{"compound": "MnNpO6Ti", "space_group": "P-31c", "method": "r²SCAN+U", "conduction-band density-of-states effective mass [mₑ]": 2.8, "effective density of states for electrons at room temperature [cm⁻³]": 1.2e+20, "gap to the next-higher conduction band in the same spin channel [eV]": 0.00, "energy of the opposite-spin conduction band minimum above the CBM [eV]": 0.32, "m_h* [mₑ]": 5.4, "effective hole mass for density of states calculations [mₑ]": 7.8}
{"compound": "As2Bi3O10", "space_group": "P-1", "method": "r2SCAN", "conduction-band density-of-states effective mass [mₑ]": 11, "effective density of states for electrons at room temperature [cm⁻³]": 9.8e+20, "gap to the next-higher conduction band in the same spin channel [eV]": 0.06, "m_h* [mₑ]": 3.1, "effective hole mass for density of states calculations [mₑ]": 3.0, "VB effective density of states at room temperature [cm⁻³]": 1.3e+20}
{"compound": "LiNpBr6", "space_group": "R-3", "method": "r²SCAN+rVV10", "conduction-band density-of-states effective mass [mₑ]": 9.6, "effective density of states for electrons at room temperature [cm⁻³]": 7.5e+20, "gap to the next-higher conduction band in the same spin channel [eV]": 0.00, "m_h* [mₑ]": 8.9, "effective hole mass for density of states calculations [mₑ]": 9.0, "VB effective density of states at room temperature [cm⁻³]": 6.8e+20}
{"compound": "C6H7BrO4", "space_group": "P-1", "method": "r²SCAN+rVV10", "conduction-band density-of-states effective mass [mₑ]": 5.8, "effective density of states for electrons at room temperature [cm⁻³]": 3.5e+20, "ΔE to next CB [eV]": 0.08, "m_h* [mₑ]": 7.8, "effective hole mass for density of states calculations [mₑ]": 8.3, "VB effective density of states at room temperature [cm⁻³]": 6e+20}
{"compound": "Be2H2KP", "space_group": "Cmcm", "method": "r2SCAN", "conduction-band density-of-states effective mass [mₑ]": 0.70, "effective density of states for electrons at room temperature [cm⁻³]": 1.5e+19, "ΔE to next CB [eV]": 0.77, "m_h* [mₑ]": 1.0, "effective hole mass for density of states calculations [mₑ]": 1.3, "VB effective density of states at room temperature [cm⁻³]": 3.7e+19}
{"compound": "AgCuNp2O8", "space_group": "P-1", "method": "r2SCAN", "conduction-band density-of-states effective mass [mₑ]": 6.6, "effective density of states for electrons at room temperature [cm⁻³]": 4.3e+20, "gap to the next-higher conduction band in the same spin channel [eV]": 0.33, "m_h* [mₑ]": 9.6, "effective hole mass for density of states calculations [mₑ]": 13, "VB effective density of states at room temperature [cm⁻³]": 1.1e+21}
{"compound": "CsGdH8N4", "space_group": "Cc", "method": "r2SCAN", "conduction-band density-of-states effective mass [mₑ]": 0.48, "effective density of states for electrons at room temperature [cm⁻³]": 8.2e+18, "gap to the next-higher conduction band in the same spin channel [eV]": 1.16, "m_h* [mₑ]": 6.4, "effective hole mass for density of states calculations [mₑ]": 7.8, "VB effective density of states at room temperature [cm⁻³]": 5.5e+20}
{"compound": "BiLaO6Ra2", "space_group": "R-3", "method": "r2SCAN", "conduction-band density-of-states effective mass [mₑ]": 1.0, "effective density of states for electrons at room temperature [cm⁻³]": 2.6e+19, "ΔE to next CB [eV]": 3.34, "m_h* [mₑ]": 3.6, "effective hole mass for density of states calculations [mₑ]": 20, "VB effective density of states at room temperature [cm⁻³]": 2.2e+21}
{"compound": "Cs4H6Zn", "space_group": "Cm", "method": "r²SCAN+rVV10", "conduction-band density-of-states effective mass [mₑ]": 2.9, "effective density of states for electrons at room temperature [cm⁻³]": 1.2e+20, "ΔE to next CB [eV]": 0.35, "m_h* [mₑ]": 3.4, "effective hole mass for density of states calculations [mₑ]": 5.5, "VB effective density of states at room temperature [cm⁻³]": 3.3e+20}
{"compound": "MoBr2Cl2", "space_group": "C2/m", "method": "r²SCAN+U+rVV10", "conduction-band density-of-states effective mass [mₑ]": 6.3, "effective density of states for electrons at room temperature [cm⁻³]": 4e+20, "gap to the next-higher conduction band in the same spin channel [eV]": 0.07, "m_h* [mₑ]": 6.2, "effective hole mass for density of states calculations [mₑ]": 7.4, "VB effective density of states at room temperature [cm⁻³]": 5.1e+20}
{"compound": "Br5GaRb4", "space_group": "I4", "method": "r²SCAN+rVV10", "conduction-band density-of-states effective mass [mₑ]": 5.6, "effective density of states for electrons at room temperature [cm⁻³]": 3.3e+20, "ΔE to next CB [eV]": 0.33, "m_h* [mₑ]": 1.9, "effective hole mass for density of states calculations [mₑ]": 5.3, "VB effective density of states at room temperature [cm⁻³]": 3.1e+20}
{"compound": "RbK2CuF6", "space_group": "P21/c", "method": "r2SCAN", "conduction-band density-of-states effective mass [mₑ]": 33, "effective density of states for electrons at room temperature [cm⁻³]": 4.8e+21, "gap to the next-higher conduction band in the same spin channel [eV]": 0.00, "effective hole mass for density of states calculations [mₑ]": 35, "VB effective density of states at room temperature [cm⁻³]": 5.2e+21, "E(VB) − E(VB−1) in the spin channel of the valence-band maximum [eV]": 0.00}
{"compound": "Np3PuRb4Se8", "space_group": "R-3m", "method": "r²SCAN+rVV10", "conduction-band density-of-states effective mass [mₑ]": 6.3, "effective density of states for electrons at room temperature [cm⁻³]": 4e+20, "gap to the next-higher conduction band in the same spin channel [eV]": 0.00, "energy of the opposite-spin conduction band minimum above the CBM [eV]": 0.81, "m_h* [mₑ]": 0.91, "effective hole mass for density of states calculations [mₑ]": 1.2}
{"compound": "MgCd2ZnO4", "space_group": "Imma", "method": "r2SCAN", "conduction-band density-of-states effective mass [mₑ]": 0.21, "effective density of states for electrons at room temperature [cm⁻³]": 2.4e+18, "ΔE to next CB [eV]": 3.61, "m_h* [mₑ]": 0.98, "effective hole mass for density of states calculations [mₑ]": 2.8, "VB effective density of states at room temperature [cm⁻³]": 1.2e+20}
{"compound": "CaSb2Te4", "space_group": "R-3m", "method": "r²SCAN+rVV10", "conduction-band density-of-states effective mass [mₑ]": 0.25, "effective density of states for electrons at room temperature [cm⁻³]": 3e+18, "ΔE to next CB [eV]": 0.20, "m_h* [mₑ]": 0.42, "effective hole mass for density of states calculations [mₑ]": 0.38, "VB effective density of states at room temperature [cm⁻³]": 6e+18}
{"compound": "Ge2Na2O7Pb2", "space_group": "P-3", "method": "r2SCAN", "conduction-band density-of-states effective mass [mₑ]": 0.86, "effective density of states for electrons at room temperature [cm⁻³]": 2e+19, "ΔE to next CB [eV]": 1.99, "m_h* [mₑ]": 2.2, "effective hole mass for density of states calculations [mₑ]": 2.3, "VB effective density of states at room temperature [cm⁻³]": 8.8e+19}
{"compound": "C8H9N3O2S2", "space_group": "P-1", "method": "r²SCAN+rVV10", "conduction-band density-of-states effective mass [mₑ]": 8.2, "effective density of states for electrons at room temperature [cm⁻³]": 5.9e+20, "ΔE to next CB [eV]": 0.13, "m_h* [mₑ]": 13, "effective hole mass for density of states calculations [mₑ]": 10, "VB effective density of states at room temperature [cm⁻³]": 8.3e+20}
{"compound": "LaAl4Cm3O12", "space_group": "R32", "method": "r2SCAN", "conduction-band density-of-states effective mass [mₑ]": 21, "effective density of states for electrons at room temperature [cm⁻³]": 2.3e+21, "gap to the next-higher conduction band in the same spin channel [eV]": 0.00, "energy of the opposite-spin conduction band minimum above the CBM [eV]": 0.14, "m_h* [mₑ]": 2.0, "effective hole mass for density of states calculations [mₑ]": 3.9}
{"compound": "FeC4O4·2H2O", "space_group": "R-3", "method": "r²SCAN+U+rVV10", "conduction-band density-of-states effective mass [mₑ]": 9.6, "effective density of states for electrons at room temperature [cm⁻³]": 7.5e+20, "gap to the next-higher conduction band in the same spin channel [eV]": 0.00, "energy of the opposite-spin conduction band minimum above the CBM [eV]": 0.00, "m_h* [mₑ]": 2.3, "effective hole mass for density of states calculations [mₑ]": 1.4}
{"compound": "La2MnTiS6", "space_group": "P21/c", "method": "r2SCAN", "conduction-band density-of-states effective mass [mₑ]": 5.0, "effective density of states for electrons at room temperature [cm⁻³]": 2.8e+20, "gap to the next-higher conduction band in the same spin channel [eV]": 0.00, "m_h* [mₑ]": 3.1, "effective hole mass for density of states calculations [mₑ]": 2.5, "VB effective density of states at room temperature [cm⁻³]": 9.9e+19}
{"compound": "Na2O6PuTl", "space_group": "P21/c", "method": "r2SCAN", "conduction-band density-of-states effective mass [mₑ]": 2.5, "effective density of states for electrons at room temperature [cm⁻³]": 9.8e+19, "gap to the next-higher conduction band in the same spin channel [eV]": 0.01, "m_h* [mₑ]": 2.7, "effective hole mass for density of states calculations [mₑ]": 3.0, "VB effective density of states at room temperature [cm⁻³]": 1.3e+20}
{"compound": "NdOsH5", "space_group": "Cmcm", "method": "r2SCAN", "conduction-band density-of-states effective mass [mₑ]": 3.1, "effective density of states for electrons at room temperature [cm⁻³]": 1.4e+20, "ΔE to next CB [eV]": 0.58, "m_h* [mₑ]": 1.4, "effective hole mass for density of states calculations [mₑ]": 5.0, "VB effective density of states at room temperature [cm⁻³]": 2.8e+20}
{"compound": "C12H8N2O4Pd", "space_group": "P21/c", "method": "r²SCAN+rVV10", "conduction-band density-of-states effective mass [mₑ]": 2.8, "effective density of states for electrons at room temperature [cm⁻³]": 1.2e+20, "ΔE to next CB [eV]": 0.00, "m_h* [mₑ]": 2.4, "effective hole mass for density of states calculations [mₑ]": 7.0, "VB effective density of states at room temperature [cm⁻³]": 4.6e+20}
{"compound": "KCoNpN3", "space_group": "P-1", "method": "r2SCAN", "conduction-band density-of-states effective mass [mₑ]": 3.2, "effective density of states for electrons at room temperature [cm⁻³]": 1.4e+20, "gap to the next-higher conduction band in the same spin channel [eV]": 0.22, "m_h* [mₑ]": 1.0, "effective hole mass for density of states calculations [mₑ]": 3.3, "VB effective density of states at room temperature [cm⁻³]": 1.5e+20}
{"compound": "CdCl3H", "space_group": "P21/m", "method": "r²SCAN+rVV10", "conduction-band density-of-states effective mass [mₑ]": 0.43, "effective density of states for electrons at room temperature [cm⁻³]": 7.1e+18, "ΔE to next CB [eV]": 0.59, "m_h* [mₑ]": 1.8, "effective hole mass for density of states calculations [mₑ]": 3.0, "VB effective density of states at room temperature [cm⁻³]": 1.3e+20}
{"compound": "NiRe2O8·4H2O", "space_group": "P-1", "method": "r²SCAN+U+rVV10", "conduction-band density-of-states effective mass [mₑ]": 3.6, "effective density of states for electrons at room temperature [cm⁻³]": 1.7e+20, "gap to the next-higher conduction band in the same spin channel [eV]": 0.14, "energy of the opposite-spin conduction band minimum above the CBM [eV]": 0.16, "m_h* [mₑ]": 13, "effective hole mass for density of states calculations [mₑ]": 10}
{"compound": "KAu2F7", "space_group": "C2/c", "method": "r2SCAN", "conduction-band density-of-states effective mass [mₑ]": 12, "effective density of states for electrons at room temperature [cm⁻³]": 1e+21, "ΔE to next CB [eV]": 0.01, "m_h* [mₑ]": 9.6, "effective hole mass for density of states calculations [mₑ]": 12, "VB effective density of states at room temperature [cm⁻³]": 1e+21}
{"compound": "Ag4P3Se4", "space_group": "P-1", "method": "r2SCAN", "conduction-band density-of-states effective mass [mₑ]": 0.82, "effective density of states for electrons at room temperature [cm⁻³]": 1.8e+19, "ΔE to next CB [eV]": 0.41, "m_h* [mₑ]": 1.8, "effective hole mass for density of states calculations [mₑ]": 3.5, "VB effective density of states at room temperature [cm⁻³]": 1.7e+20}
{"compound": "BaNbO6Rh", "space_group": "C2", "method": "r2SCAN", "conduction-band density-of-states effective mass [mₑ]": 12, "effective density of states for electrons at room temperature [cm⁻³]": 1.1e+21, "gap to the next-higher conduction band in the same spin channel [eV]": 0.02, "m_h* [mₑ]": 17, "effective hole mass for density of states calculations [mₑ]": 11, "VB effective density of states at room temperature [cm⁻³]": 8.8e+20}
{"compound": "C18H10S2", "space_group": "P21/c", "method": "r²SCAN+rVV10", "conduction-band density-of-states effective mass [mₑ]": 8.9, "effective density of states for electrons at room temperature [cm⁻³]": 6.7e+20, "ΔE to next CB [eV]": 0.00, "m_h* [mₑ]": 18, "effective hole mass for density of states calculations [mₑ]": 13, "VB effective density of states at room temperature [cm⁻³]": 1.2e+21}
{"compound": "K3NaO6Os", "space_group": "R-3c", "method": "r2SCAN", "conduction-band density-of-states effective mass [mₑ]": 13, "effective density of states for electrons at room temperature [cm⁻³]": 1.2e+21, "ΔE to next CB [eV]": 0.02, "m_h* [mₑ]": 12, "effective hole mass for density of states calculations [mₑ]": 16, "VB effective density of states at room temperature [cm⁻³]": 1.7e+21}
{"compound": "FeMnO4Si", "space_group": "Pnma", "method": "r²SCAN+U", "conduction-band density-of-states effective mass [mₑ]": 1.3, "effective density of states for electrons at room temperature [cm⁻³]": 3.6e+19, "gap to the next-higher conduction band in the same spin channel [eV]": 0.17, "m_h* [mₑ]": 15, "effective hole mass for density of states calculations [mₑ]": 14, "VB effective density of states at room temperature [cm⁻³]": 1.3e+21}